Computed values

Sn(NH<sub>2</sub>)Cl···NH<sub>3</sub> precursor complex on the gas-phase protolysis pathway to Sn(NH<sub>2</sub>)<sub>2</sub> + HCl, calculated as a singlet by r2SCAN-D4//ωB97X-D3(BJ) (remark: not checked against measurements) -> relative enthalpy at 298 K (vs. separated reactants) -63.0 kJ mol⁻¹
Co(EtCp)2 adsorbed on Si-terminated CoSi2(111) precovered with 4.7 I per nm², 1.49 nm² of surface per periodic cell by rev-vdW-DF2 (remark: includes a transfer of charge that depends on the cell, and is probably overstated) -> q<sub>ads</sub> (Bader) 0.62 e, adsorption-induced work function shift Δφ -1.18 eV, ω<sub>max</sub> of the adsorbate (harmonic) 3149 cm⁻¹
RhAl (CsCl prototype), Σ5 (310)[001] symmetric tilt GB, Zr on Rh site, most stable solute configuration, Γ = 1/0.84 atoms/nm² by DFT-r2SCAN -> shortest Zr-Al distance from the solute 2.80 Å, shortest Zr-Rh distance from the solute 2.81 Å, Voronoi volume of the Zr solute 17.1 Å3
rutile GeO<sub>2</sub> (P4<sub>2</sub>/mnm), La at the Ge position (La<sub>Ge</sub>) by r2SCAN with HSE06 band edges (remark: this method missed its lab check on levels) -> zero-phonon energy for electron capture at a centre of charge 0 2.59 eV, Franck–Condon shift for electron capture at charge 0 0.68 eV, mean phonon energy ħω for electron capture at q = 0 68 meV, lower-bound Huang-Rhys factor for capture of an electron by the defect with charge 0 10.0, classical barrier height E<sub>b</sub> for radiationless electron capture at defect charge 0 1.35 eV, emission FWHM at 300 K for electron capture in charge state 0 0.54 eV
an extra Cl atom in amorphous Al60Ti40, in one cell, at the highest saddle of the easiest endless path, with nearby atoms Ti 2.29, Ti 2.30, Ti 2.32, Al 2.39, Al 2.40 Å away, without zero-point energy by DFT-r2SCAN (remark: not checked against measurements; the glass itself settled at a site, which makes this unsure; a most stable site has a host atom moved to another place, and a lower one may have been missed; the chain of hops may not join up in DFT; for H in metallic glasses such barriers are mostly above the measured ones; a learned potential made the glass) -> diffusion activation energy 2.40 eV
a regular Al-O bond near the interface of amorphous Al2O3 on monolayer MoS2, 2.1 Å into the amorphous Al2O3 from interface 1, total charge 0, reaction: among the atoms of Al-O + HF, a step that breaks Al-O, Al-O, Al-O and O-H and forms Al-O, Al-O and O-H by r2SCAN+rVV10 (remark: one path at one site in one model; may include a change elsewhere in the stack; not checked against measurements) -> energy of the final state relative to the initial state -0.30 eV
metal-insulator-metal stack (amorphous HfO<sub>2</sub>, TaN(001) electrodes, O excess of 4.8 atoms/nm²), N atom (bonded to 5 Ta at 2.10 to 2.23 Å; 3.1 Å from the defect's centre; in the electrode's outer plane) at Si on Hf's site (3.0 Å into the amorphous HfO2 from the electrode's outer plane) in a stack by r2SCAN ΔSCF (remark: atoms' shifts narrowly missed their lab check; one small model of the interface; the stack has a lower, rebuilt form; includes a wider rearrangement of the stack) -> N 1s BE (vs. E<sub>F</sub>, calibrated to one measured line) 397.69 eV, N 1s core-level shift (CLS) referenced to the mean binding energy within the electrode in the absence of the defect -0.33 eV
gas-phase reaction ZrCpCl3 → ZrCpCl2 + Cl by PBE0-D3(BJ) (remark: not checked against measurements) -> reaction entropy ΔS<sub>r</sub> (298 K, 1 bar) 136 J/(mol K)
amorphous indium gallium zinc oxide with an atomic ratio of In:Ga:Zn = 5:1:6, Zn atom (bonded to 4 O; 3.72 Å from the defect) at an O vacancy (charge 0; the missing O was bonded to 2 In and 2 Zn; nearest metals In at 1.6 Å, In at 1.9 Å, Zn at 2.3 Å, Zn at 2.7 Å and Zn at 2.9 Å) by DFT-r2SCAN (remark: such values missed their lab check; a learned potential made the glass) -> ⁶⁷Zn NQCC (C_Q) -18.9 MHz, η (EFG) 0.65
the aqueous cleavage of the Si-O bond of SiF3-OSi(OH)3 (a cluster model of SiO2) by OH⁻, 2 further explicit waters, etchant at 1 mol/L, associative path by DLPNO-CCSD(T)/CBS//B3LYP-D4 plus ωB97M-V/SMD solvation (remark: this method missed its lab check) -> Gibbs free energy of association of the separated reactants into the reactant complex at 25 °C -32.6 kJ mol⁻¹, Gibbs energy of activation for TS1 measured from the separated reactants (Si-O formation and H transfer, 25 °C) -17.6 kJ mol⁻¹, ΔG of the first intermediate (adduct) vs. separated reactants at 25 °C -94.2 kJ mol⁻¹, Gibbs free energy of the second intermediate (adduct) relative to the separated reactants at 25 °C -52.4 kJ mol⁻¹, ΔG of TS3 vs. separated reactants (Si-O bond breaking, 2 H transfers, 25 °C) -7.6 kJ mol⁻¹, ΔG of the product complex vs. separated reactants (25 °C) -88.3 kJ mol⁻¹
4H-SiC, B–Si defect pair (B<sub>C</sub>–Si<sub>C</sub>), lowest-energy configuration for each charge state by DFT-HSE06 (remark: not checked against measurements) -> algebraically smallest eigenvalue of P<sub>ij</sub>, the elastic dipole tensor, in the 0 charge state (positive if the crystal expands) 17.1 eV, intermediate eigenvalue of the elastic dipole tensor in charge state 0 (positive for lattice expansion) 32.5 eV, maximum eigenvalue of the elastic dipole tensor P<sub>ij</sub> for q = 0 (positive = expansive) 33.3 eV
α-Ga2O3 (R-3c), interstitial Mg, charge +2, no free-carrier scattering, 1e20 defects/cm³ by HSE06 (partly with r2SCAN force constants) + T-matrix and Boltzmann transport (remark: the same calculation in r2SCAN missed its lab check on dopants that give free carriers; the defect's scattering is probably a little low) -> κ<sub>lat</sub> perpendicular to c at 300 K 11.6 W/m-K, lattice thermal conductivity along the c axis at 300 K 12.9 W/m-K
polar Pca2₁ HfO<sub>2</sub> with cation-site fractions of 6.25% Y and 6.25% Nb, uniform switching with polar-spacer interchange, (001) film, ε<sub>biax</sub> = +2%, one quasirandom Hf<sub>28</sub>Y<sub>2</sub>Nb<sub>2</sub>O<sub>64</sub> cell by DFT (LDA) (remark: not checked against measurements) -> ferroelectric switching barrier 22.4 meV per formula unit, ΔE between final and initial polarization states, E<sub>final</sub> − E<sub>initial</sub>, with dopants kept on their original sites -1.5 meV per formula unit, ½ΔP on switching, c-axis component 50.2 μC/cm2
amorphous Al<sub>2</sub>O<sub>3</sub> with a surface fluorine density of 7.2 nm⁻², Cl atom (bonded to Cl) of intact adsorbed Cl2, areal coverage of 0.90 per square nanometer by r2SCAN on r2SCAN+rVV10 geometries (remark: one small patch, and a learned potential made the glass; the surface is metastable, as it has a lower form) -> ground-state partial charge on Cl from Bader analysis 0.11 e
amorphous indium gallium zinc oxide with an atomic ratio of In:Ga:Zn = 1:4:1, O atom (bonded to 1 In and 2 Ga at 1.85 to 2.19 Å), defect-free quenched configuration #6 by LAK on r2SCAN geometries (remark: such values missed their lab check; a learned potential made the glass) -> ¹⁷O C_Q 4.78 MHz
interstitial O near a-SiO<sub>2</sub> on a-InGaZnO<sub>4</sub>, model 2, 1.9 Å from interface 2 in a-SiO<sub>2</sub>, bonded to 1 O for q = +1 and to 1 In + 1 Si for q = -2 by TASK (remark: one site in one model; includes a wider rearrangement of the stack; the defect moves or rebonds away from this site; not converged with the cell's size; the same calculation in HSE06 missed its lab check) -> (0/-2) charge transition level above the VBM of amorphous InGaZnO<sub>4</sub> 0.46 eV
the reaction RuCl2(CO)3* → RuCl(CO)3* + Cl* on Ru/Si-terminated CsCl-type RuSi(110) precovered with 4.1 I per nm², 0.97 nm² cell by rev-vdW-DF2 -> Ru-Cl bond length in the transition state (breaking bond) 4.04 Å, ν<sub>imag</sub> of the transition state (magnitude, slab frozen) 28 cm⁻¹, net Bader charge on the adsorbate in the activated complex -0.57 e, ZPVE correction to the forward barrier height -0.04 eV
diamond (Fd-3m structure) in which arsenic substitutes for 3.12% of the carbon atoms (5.5×10²¹ impurities per cubic centimeter), neutral dopants in a periodic supercell, undoped r2SCAN lattice parameters, without SOC by HSE06 on r2SCAN geometries (remark: this method missed its lab check) -> m*<sub>e</sub>,opt of the undoped host in the RBA at matched carrier density 0.467 mₑ, unscreened free-carrier plasma energy from rigid filling of the undoped host's conduction bands to the same electron concentration 4.05 eV
Ba-doped polar orthorhombic HfO<sub>2</sub> (Pca2₁) with Ba on 6.25% of cation sites and charge-compensating vacancies on 3.12% of O sites, in-plane lattice fixed to the polar phase's (001) plane at -2% biaxial strain, most stable orientation of this phase, one Hf<sub>30</sub>Ba<sub>2</sub>O<sub>62</sub> special quasirandom structure by HSE06 on r2SCAN+rVV10 geometries (remark: not checked against measurements) -> total energy relative to the ferroelectric orthorhombic (Pca2_1) film -32.2 meV per formula unit
adsorbate-free AlN(10-10), ordered monolayer of the alcohol C12H26O (R-OH → RO* + H*, R = dodecyl, H* on a surface anion) by r2SCAN+rVV10 on rev-vdW-DF2 geometries (remark: not checked against measurements; a small difference, which magnifies errors) -> energy change per molecule added on taking the packing density from 2.59 to 3.24 per nm² (negative if energy is released) -4.2 eV, energy change per molecule added on taking the packing density from 3.24 to 4.32 per nm² (negative if energy is released) -4.3 eV
SiO<sub>2</sub>(101) (α-cristobalite, 4.9 single silanols/nm²), band of the antisymmetric deformation of CH3 bonded to N (4 modes per cell) at the reacting site before the step O-Hf(C5H5)(NMe2)(OH)* + H2O → O-Hf(C5H5)(OH)2* + HNMe2 (earlier: HfCp(NMe2)3 binds at O-H and loses NMe2 as HNMe2, then H2O replaces the grafted group's NMe2 with OH, releasing HNMe2), cell covering 1.6 square nanometres by DFT-PBEsol (remark: not checked against measurements; rough, from few k-points) -> integrated IR absorption intensity per cell, summed over both in-plane polarisations 20 km/mol
reaction Rh(EtCp)(chd)* + O* → Rh(cyclo[CH2CHCHCHCHCH])(EtCp)* + OH* on Rh(111), chd: 1,3-cyclohexadiene by harmonic transition-state theory on optB88-vdW//rev-vdW-DF2 (remark: the same calculation in rev-vdW-DF2 missed its lab check on barriers; an adsorbate's ring lies on the surface, and has nearly left its metal) -> log10 of the reverse rate constant in s⁻¹ at 300 °C, per site at unit coverages -12.4
transition state for hydrogen diffusion into stepped ruthenium(10-15), H overlayer of 9.9 nm⁻² (10/cell), least-bound adatom between its lowest-energy sites at depth ≤ 2.15 Å and at 2.15–4.3 Å, the rest remaining on the surface by rev-vdW-DF2 -> z(H) − z(top atoms of clean surface) -4.73 Å, shortest d(H–Ru) 1.66 Å, minimum separation between this H and the remaining H adatoms 5.29 Å, Bader net atomic charge Q(H) -0.20 e
rearranged form of bare monoclinic HfO2(001), then modified (O replaced by 2 Cl: 0.9 per nm²), recoil ejection of HfCl from the surface, kick along the outward normal to the group HfCl as a whole, which has 4 Hf-O bonds to the surface and whose Hf lies 1.77 Å below the highest atom, 1.06 nm² cell at 0 K by DFT-r2SCAN -> mean hafnium-oxygen bond length to the surface before the kick 2.04 Å, d_Hf–Cl (intragroup, before kick) 2.38 Å, pre-recoil total Bader charge of the fragment 1.85 e, atoms-in-molecules (AIM) charge on the kicked Hf before the impulse 2.50 e, mean Bader charge ⟨q_O⟩ of its bonding partners before the recoil -1.29 e
IrO<sub>2</sub> (P4<sub>2</sub>/mnm), rutile-type, (010)[001] shear, all other stress components relaxed by RPBE -> shear component of the Cauchy stress at an imposed shear strain of 40.2% 31.4 GPa, shear component of the Cauchy stress at an imposed shear strain of 41.1% 31.1 GPa, shear component of the Cauchy stress at an imposed shear strain of 42% 30.0 GPa
In-Zn-O in the amorphous phase (In:Zn at. ratio 1:3), Zn atom (bonded to 4 O; 3.82 Å from the defect) at interstitial H (charge -1; as a hydroxyl; nearest metals Zn at 2.3 Å, Zn at 2.5 Å, Zn at 2.7 Å, In at 2.7 Å and In at 2.7 Å) by DFT-r2SCAN (remark: not checked against measurements; a learned potential made the glass; it may ionize in a larger cell; metals trap two of the electrons, and in HSE06 such forms are almost never as stable as charge +1; without the cell's charged background, about 0.2 eV higher per unit of positive charge; with the core hole its sign may differ) -> initial-state Zn 1s core-level binding energy shift relative to the Zn average in the defect-free film -0.01 eV, initial-state zinc 1s core-electron binding energy minus that of the same atom without the defect -0.14 eV
Cl-terminated Si<sub>0.5</sub>Ge<sub>0.5</sub>(100)-(2×1) (one Cl per dimer atom), one impact of a neutral 25 eV Ne atom, incidence normal to the surface, impact site 0.1 Å from the uppermost Si atom, passing 0.64 Å from Cl sitting 1.9 Å above the top and 0.10 Å from Si sitting at the top, target at 0 K, depths relative to the host's topmost atom, positive down by r2SCAN molecular dynamics (remark: one trajectory, not a mean) -> projectile KE after 29.4 fs 8.45 eV, projectile KE after 38.6 fs 3.48 eV, projectile KE after 64.1 fs 3.24 eV, projectile KE after 87.1 fs 3.08 eV, projectile KE after 99 fs 3.13 eV, projectile KE after 122.6 fs 3.22 eV
an O vacancy with 2 N in place of 2 O beside it near the interface of Al2O3 on Al0.25Ga0.75N(0001), 0.8 Å into the amorphous Al2O3 from interface 1, the Ga face, (0001), of Al0.25Ga0.75N against Al2O3 by DFT-HSE06 (remark: one site in one model) -> total spin magnetisation in charge state -2 0.00 μB
gaseous TiCp(NH2)2, name: diamido(cyclopentadienyl)titanium by CCSD(T)//ωB97X-D3(BJ) (remark: not checked against measurements) -> IP_vert 6.20 eV, first adiabatic ionization energy 6.14 eV, adiabatic EA -0.09 eV, VDE of the anion 0.25 eV
amorphous In-Ga-Zn oxide (In:Ga:Zn = 4:1:1), Zn atom (neighbours O at 1.89, 1.99 and 2.05 Å; H at 1.64 Å; nearest metal In at 3.00 Å; 1.64 Å from the defect) at an O vacancy holding two H (charge 0; as two H on metals; the missing O was bonded to 3 In and 1 Zn; nearest metals In at 2.2 Å, Zn at 2.2 Å, In at 2.3 Å, In at 2.5 Å and Ga at 3.2 Å) by r2SCAN ΔSCF (remark: not checked against measurements; a learned potential made the glass) -> Zn 2p core-level binding energy shift relative to the Zn average in the defect-free film -0.35 eV
HfSiO<sub>4</sub> (I4<sub>1</sub>/amd), F–vacancy defect pair (F<sub>O</sub>–V<sub>O</sub>), charge 0, spin 1/2, about Cs symmetry, nucleus: O with 1 Si at 1.63 Å and 2 Hf at 2.12 to 2.25 Å, 3.03 Å from the atom with the most spin, mean of 2 alike by r2SCAN on HSE06 geometries (remark: this charge is never the stable one; the sign means little, as η is near 1) -> ¹⁷O nuclear quadrupole coupling e²Qq/h -2.70 MHz
O diffusion along the coincidence interface of Mo(110) with N-terminated TiN(111), matched at 14:13 surface cells, rotated by 0.8°, TiN strained by 0.2% and -2.7% by DFT-PBEsol (remark: the same calculation in r2SCAN missed its lab check; an idealized interface) -> migration activation energy E<sub>m</sub> of the O interstitial along [-111] 1.70 eV, migration activation energy E<sub>m</sub> of the O interstitial along [1-12] 1.70 eV